Crystal, Symmetry, Functional, Result
ClErS, "Pmmn, #59", r2SCAN+rVV10, average second-order on-site IFC of Er atoms 153 N/m; average second-order on-site IFC of S atoms 125 N/m; average second-order on-site IFC of Cl atoms 71 N/m
BZT (barium zinc tantalate), -, r2SCAN meta-GGA, average second-order on-site IFC of Ba atoms 113 N/m; average second-order on-site IFC of Zn atoms 106 N/m; average second-order on-site IFC of Ta atoms 503 N/m; average second-order on-site IFC of O atoms 182 N/m
CdZn3O4, Pmn21, r2SCAN meta-GGA, average second-order on-site IFC of Cd atoms 155 N/m; average second-order on-site IFC of Zn atoms 172 N/m; average second-order on-site IFC of O atoms 189 N/m
Cu₂LaSi₂, "I4/mmm, #139", r2SCAN meta-GGA, average second-order on-site IFC of La atoms 135 N/m; average second-order on-site IFC of Cu atoms 83 N/m; average second-order on-site IFC of Si atoms 141 N/m
NiO₃Pd, "R3̄, #148", r2SCAN+U, average second-order on-site IFC of Ni atoms 197 N/m; average second-order on-site IFC of Pd atoms 586 N/m; average second-order on-site IFC of O atoms 235 N/m
Ba₆S₄Te, "Cmcm, #63", r2SCAN+rVV10, average second-order on-site IFC of Ba atoms 65 N/m; average second-order on-site IFC of Te atoms 47 N/m; average second-order on-site IFC of S atoms 64 N/m
CrLaO₆Se, "P3̄1c, #163", r2SCAN+U, average second-order on-site IFC of La atoms 151 N/m; average second-order on-site IFC of Cr atoms 409 N/m; average second-order on-site IFC of Se atoms 631 N/m; average second-order on-site IFC of O atoms 231 N/m
CaCuF₄, "I4/mcm, #140", r2SCAN meta-GGA, average second-order on-site IFC of Ca atoms 142 N/m; average second-order on-site IFC of Cu atoms 261 N/m; average second-order on-site IFC of F atoms 114 N/m
As₄BeGe₂Zn, "I4̄2m, #121", r2SCAN meta-GGA, average second-order on-site IFC of Be atoms 131 N/m; average second-order on-site IFC of Zn atoms 122 N/m; average second-order on-site IFC of Ge atoms 182 N/m; average second-order on-site IFC of As atoms 176 N/m
CrP2O8, C2/c, r2SCAN meta-GGA, average second-order on-site IFC of Cr atoms 441 N/m; average second-order on-site IFC of P atoms 910 N/m; average second-order on-site IFC of O atoms 348 N/m
manganese tellurite, "Pnma, #62", r2SCAN+U, average second-order on-site IFC of Mn atoms 106 N/m; average second-order on-site IFC of Te atoms 448 N/m; average second-order on-site IFC of O atoms 176 N/m
HNaSeZn, "R3̄m, #166", r2SCAN meta-GGA, average second-order on-site IFC of Na atoms 26 N/m; average second-order on-site IFC of Zn atoms 117 N/m; average second-order on-site IFC of H atoms 68 N/m; average second-order on-site IFC of Se atoms 111 N/m